Compound  Case  Theory  Remark  Effective activation Gibbs energy at 25 °C (maximum rise above the lowest preceding minimum, reactants included) [kJ/mol]  log10 of the per-bond transition state theory rate in s⁻¹ at 25 °C in 1 M etchant  log k_2 (Eyring, per bond, k_2 in M⁻¹ s⁻¹, 25 °C, infinite dilution)
the aqueous cleavage of the Si-N bond of Si(NH2)2(OH)-NHSiH3 (a cluster model of silicon nitride) by HF2⁻  6 further explicit waters, etchant at 1 mol/L, associative path  ωB97M-V/SMD//B3LYP-D4  this method missed its lab check; probably overstates the barrier, as another protonated group would leave first; a lower path may exist; ωB97M-V's Si-N barriers are far below those from measured etch rates  71.3  0.3  6.1
the aqueous cleavage of the Si-Si bond of SiH2-SiH2 in the ring SiH2(SiH2)4 (a cluster model of amorphous silicon) by HF  3 further explicit waters, etchant at 1 mol/L, direct path with no adduct  ωB97M-V/SMD//B3LYP-D4  this method missed its lab check  103.5  -5.3  -5.3